First-principles data

DFT (r2SCAN) predicts that the (100) surface plane of SnIn2Au4Sb (#139) (5.6 Å slab) has a workfunction of 4.44 eV.
hybrid DFT (HSE06) gives the (100) surface plane of Co2CaP2 (#129) (7.7 Å slab) a workfunction of 3.93 eV.
DFT (r2SCAN) gives the (10-11) surface plane of Bi (bismuth) (#194) (7.7 Å slab) a workfunction of 4.38 eV. As measured, Bi (rhombohedral, R-3m) has a work function of 4.34 eV.
r²SCAN+SOC predicts that the (10-11) surface plane of In4Rh2Ir (#166) (11.5 Å slab) has a workfunction of 4.19 eV.
r²SCAN+SOC gives the (001) surface plane of Nb4TiC4 (#87) (6.7 Å slab) a workfunction of 3.54 eV.
DFT (PBEsol) predicts that the (001) surface plane of AuPdBa4 (#15) (9.5 Å slab) has a workfunction of 2.41 eV.
DFT (PBEsol) gives the (101) surface plane of SnAg4Sb (#123) (13.6 Å slab) a workfunction of 4.42 eV.
AM05 predicts that the (110) surface plane of ZnCuPtTa (#216) (8.7 Å slab) has a workfunction of 4.36 eV.
optB88-vdW predicts that the (100) surface plane of Al2Ir2La (#129) (10.7 Å slab) has a workfunction of 4.13 eV.
DFT (PBEsol) gives a (0001) film of TaAlSi (about 11 Å thick, with Ge for the outermost Al) a workfunction of 4.18 eV.
r²SCAN+rVV10 predicts that the (100) surface plane of SnAu (#62) (4.3 Å slab) has a workfunction of 4.48 eV.
DFT (PBEsol) predicts that the (110) surface plane of ZnCu5Au4 (#12) (11.2 Å slab) has a workfunction of 4.83 eV.